| Compound | Theory | Work of separation (WoS) [J/m²] | Shortest nearest-neighbour distance across the interface [Å] | Interface dipole (ID) [eV] |
|---|---|---|---|---|
| ferroelectric orthorhombic ZrO₂(110) deposited on rhombohedral NdAlO₃(112̄0) | r2SCAN+rVV10 | 2.29 | 1.80 | -1.51 |
| cubic ZnSe(110) deposited on 2H-AgAlO₂(101̄0) | r2SCAN+rVV10 | 0.626 | 2.04 | 0.502 |
| monoclinic ZrO₂(111̄) deposited on chalcopyrite AgInTe₂(001) | r2SCAN+rVV10 | 0.375 | 2.16 | -0.800 |
| R-3 La4Ti3O12(10-14) on I41/amd TiO2(112), fit 2 | r2SCAN+rVV10 | 1.39 | 1.83 | -2.52 |